Q: What does r2SCAN+rVV10 give for SnGe4SeTe4 (Cm) (-1% biaxial strain in the (100) plane) (remark: doubtful)?
A: The hole mass (harmonic mean over directions) is 0.162 m_e.

Task: estimate the MACE-MPA-0 (machine-learned potential) result for rhombohedral NbAlN2 (R-3m, No. 166) (remark: without LO-TO splitting).
Answer: highest zone-center phonon frequency 704 cm-1

Q: What does GGA-PBEsol give for RuTiS4 (Cmmm) (at 10 GPa)?
A: The density of states within about 0.2 eV of the Fermi level is 0.600 states/eV per atom.

Q: What does MACE-MPA-0 (machine-learned potential) give for monoclinic Sn4InCuAu2 (P2/m, No. 10)?
A: The lowest optical phonon at the zone centre (negative if imaginary) is -28.10 cm⁻¹.

Q: What does GGA-PBEsol give for HfTi2N3 (P-3m1) (-0.5% uniaxial strain along [0001])?
A: The density of states within about 0.2 eV of the Fermi level is 0.345 states/eV per atom, the energy relative to the unstrained cell is 0.305 meV/atom and the uniaxial stress, positive in tension is -1.892 GPa.

Experimentally, FeTe2 (Pnnm) has a band gap of 0.92 eV (marcasite, polycrystal, thermal gap, from data above 600 K).
Task: estimate the rev-vdW-DF2 result for marcasite FeTe2 (Pnnm, No. 58) (remark: doubtful).
Answer: calculated band gap 0.0 eV

Q: What does LAK give for a two-dimensional crystal of ordered AlTe0.25Se0.625S0.125?
A: The electron affinity is 3.5 eV.

Measurements on Mo2N (phase not stated) find a band gap of 0 eV (a metal, no gap).
Q: What does RPBE give for hexagonal Mo2N (P6_3/mmc, No. 194)?
A: The calculated band gap is 0.0 eV.

Task: estimate the DFT-LDA result for tetragonal Ga2TlSb3 (I-4m2, No. 119).
Answer: volume 30 Å³/atom

Q: What does GGA-PBEsol give for orthorhombic AgCuKI3 (Pmm2, No. 25)?
A: The lowest optical phonon at the zone centre (negative if imaginary) is 29.66 cm⁻¹.

Task: estimate the GGA-PBEsol result for monoclinic Ge2Sb2Se2Te3 (Cm, No. 8).
Answer: formation energy -0.1 eV/atom

Q: What does r2SCAN0 give for orthorhombic ordered Zr0.75Ti0.25Se2 (Pmm2, No. 25)?
A: The calculated smallest direct gap is 2.283 eV.